Computed values

formula  space group  system  functional  remark  result
LaYIr2P2O2  P4mm  -  r2SCAN meta-GGA  -  density of states within about 0.4 eV of the Fermi level 0.315 states/eV per atom
SrAgAl6  P4/mmm  -  DFT-LDA  -  density of states within about 0.4 eV of the Fermi level 0.284 states/eV per atom
Ba3Hf2VO9  P-3m1  Cu_{i}×, supercell of 30 atoms  r2SCAN meta-GGA  doubtful  density of states within about 0.4 eV of the Fermi level 0.136 states/eV per atom
Fe3Ge  Pm-3m  Ga substituting for Ge, 1 in 8  N12  -  density of states within about 0.4 eV of the Fermi level 0.896 states/eV per atom; spin polarisation near the Fermi level -53.44 %; net spin moment of the cell 50.35 μB; largest spin moment on one atom 2.132 μB
Mn3Fe3Pt2Ni4  P2/m  Pt_{Mn}× (next to 4 Mn, 6 Ni and 2 Pt), supercell of 36 atoms  r2SCAN meta-GGA  -  density of states within about 0.4 eV of the Fermi level 0.580 states/eV per atom; spin polarisation near the Fermi level -31.93 %; net spin moment of the cell 41.94 μB; largest spin moment on one atom 3.778 μB
Pd6Cu2Ge  C2/m  -  SG4  -  density of states within about 0.4 eV of the Fermi level 0.593 states/eV per atom
Ba3MgLa3Se8  R-3m  Vac_{Se}× (5-fold site), supercell of 30 atoms  AM05  -  density of states within about 0.4 eV of the Fermi level 0.401 states/eV per atom
LaIr2Si2  Fmmm  -  N12  -  density of states within about 0.4 eV of the Fermi level 0.410 states/eV per atom
NbMoSn2S8  Pmm2  Mo_{Sn}× (site 1 of 2), supercell of 24 atoms  rev-vdW-DF2  -  density of states within about 0.4 eV of the Fermi level 0.524 states/eV per atom
Ni12P5  P-1  P_{i}×, supercell of 34 atoms  HSE06 hybrid DFT  -  density of states within about 0.4 eV of the Fermi level 0.345 states/eV per atom
V15Pt  Pm-3m  neutral V vacancy (site 1 of 4), 32-atom cell  r2SCAN+SOC  -  density of states within about 0.4 eV of the Fermi level 1.191 states/eV per atom
CsCl-type rhodium aluminide  -  Sc_{Rh}, 1 of 16 replaced  r2SCAN+SOC  -  density of states within about 0.4 eV of the Fermi level 0.338 states/eV per atom
Ti3GeN  Cmcm  N_{i}×, supercell of 30 atoms  HISS  -  density of states within about 0.4 eV of the Fermi level 0.356 states/eV per atom
Co3RhPt2Al8  Cm  -  TM  -  density of states within about 0.4 eV of the Fermi level 0.399 states/eV per atom
A15 V3Sn  Pm-3n  Pd_{Sn}, 1 of 8 replaced  WC  -  density of states within about 0.4 eV of the Fermi level 1.333 states/eV per atom
Sc2NiAl8  P4/mmm  -  r2SCAN meta-GGA  -  density of states within about 0.4 eV of the Fermi level 0.303 states/eV per atom
MgCuIn4  I4/mcm  Cu_{In}×, supercell of 24 atoms  r2SCAN+SOC  -  density of states within about 0.4 eV of the Fermi level 0.331 states/eV per atom
ScInTe2  R3m  Vac_{Te}× (site 1 of 2), supercell of 28 atoms  DFT (PBEsol)  doubtful: the average over energy may be far from the value at the Fermi level itself, and can even change the other way  density of states within about 0.4 eV of the Fermi level 0.306 states/eV per atom
LaZnRhGe2  I-4m2  Vac_{Ge}×, supercell of 25 atoms  r2SCAN+SOC  -  density of states within about 0.4 eV of the Fermi level 0.542 states/eV per atom
Pd5InGe  P4/mmm  Au_{Pd} (12-fold site), 1 of 20 replaced  HSE06 hybrid DFT  -  density of states within about 0.4 eV of the Fermi level 0.203 states/eV per atom
Ba2SrFeO6  I4/m  -  vdW-DF-cx+SOC  -  density of states within about 0.4 eV of the Fermi level 0.524 states/eV per atom; largest spin moment on one atom 2.266 μB; largest orbital moment on one atom, in size 0.005 μB
CoCu8  Immm  -  r2SCAN meta-GGA  -  density of states within about 0.4 eV of the Fermi level 0.342 states/eV per atom; spin polarisation near the Fermi level -15.43 %; largest spin moment on one atom 1.810 μB
NbPtSi  Pnma  Ta_{Nb}, 1 of 8 replaced  r2SCAN meta-GGA  -  density of states within about 0.4 eV of the Fermi level 0.518 states/eV per atom
diiron silicide  P4/mmm  -  DFT (PBEsol)  -  density of states within about 0.4 eV of the Fermi level 0.717 states/eV per atom; spin polarisation near the Fermi level 28.08 %; largest spin moment on one atom 2.647 μB